formula, system, functional, remark, Maxwellian electron-impact ionization rate coefficient at Te = 2 eV [m³/s], Maxwellian electron-impact ionization rate coefficient at Te = 3 eV [m³/s], Maxwellian electron-impact ionization rate coefficient at Te = 5 eV [m³/s], Maxwellian electron-impact ionization rate coefficient at Te = 10 eV [m³/s]
gaseous CHBr, name: bromomethylene, binary-encounter-Bethe (BEB) theory on G0W0 levels//ωB97X-D3(BJ), not checked against measurements; a ground state's spin is unsure, 2.1e-16, 1.7e-15, 1e-14, 5.1e-14